First-principles data

tetragonal strontium magnesium gallium germanide SrMgGaGe<sub>2</sub> (I-4m2) by DFT-PBEsol -> bulk modulus 52 GPa
PtPdAgIn (Pmmm) by DFT-PBEsol -> bulk modulus 168 GPa